Calculated properties

Compound, Symmetry, Case, Functional, Remark, Substitution energy E_sub [eV]
beta1-Cu₃Al, Fm3̄m, "point defect Sb_Al, substituted fraction x = 1/8", WC, doubtful: it includes the strain energy of another functional's geometry, 1.68
HfAsO₄F, C2/m, "point defect N_O (site 1 of 3), substituted fraction x = 1/16", MACE-MPA-0 (machine-learned potential), -, 4.17
SiGe, R3, "point defect As_Ge (next to 2 Ge and 2 Si), substituted fraction x = 1/16", DFT (r2SCAN), -, 0.17
titanium selenide Ti₅Se₄, I4/m, "point defect Hf_Ti (7-fold site), substituted fraction x = 1/15", r²SCAN+D3(BJ)+SOC, doubtful: it includes the strain energy of another functional's geometry, 0.33
Zr₄C₂SbS, P6̄m2, "point defect Hf_Zr (site 1 of 2), substituted fraction x = 1/16", MS-B86bl, doubtful: it includes the strain energy of another functional's geometry, 0.13
chalcopyrite CuAlTe₂, -, "point defect Mn_Cu, substituted fraction x = 1/8", MACE-MPA-0 (machine-learned potential), -, 0.47
tantalum niobium carbide Ta₈Nb₂C₅, P1̄, "point defect Hf_Ta (site 1 of 4), substituted fraction x = 1/16", DFT (PBEsol), -, 0.00
sudovikovite (PtSe₂), -, "point defect Cd_Pt, substituted fraction x = 1/9", r²SCAN+D3(BJ), -, 0.77